Calculated properties

ZnC (P63/mmc)
functional: r2SCAN+rVV10
reflectance dip wavelength: 550 nm
reflectance at the dip minimum: 20 %

La4AsNSe2 (P2/m)
functional: r2SCAN+rVV10
reflectance dip wavelength: 680 nm
reflectance at the dip minimum: 10 %

ordered Hf1.5Zr0.5Co (Pmc21)
functional: r²SCAN
reflectance dip wavelength: 570 nm
reflectance at the dip minimum: 50 %

La2AuO4 (I4/mmm)
functional: r²SCAN
reflectance dip wavelength: 570 nm
reflectance at the dip minimum: 5 %

Sc12Cu6Sn (Im-3)
functional: r²SCAN
reflectance dip wavelength: 400 nm
reflectance at the dip minimum: 32 %

Ba2Au3In4Sb (P-4m2)
functional: r²SCAN
reflectance dip wavelength: 520 nm
reflectance at the dip minimum: 51 %

EuMn7O12 (Im-3)
functional: r2SCAN+U
reflectance dip wavelength: 620 nm
reflectance at the dip minimum: 12 %

Ti6NbZn (P4/mmm)
functional: r²SCAN
reflectance dip wavelength: 440 nm
reflectance at the dip minimum: 48 %